[r2SCAN+rVV10] S2Si [#14], S/Si site exchange, charge: 0 (remark: ends as another defect, in which an exchanged atom lies far from the site that it was given): swap energy ΔE_swap for two nearby atoms = 4.78 eV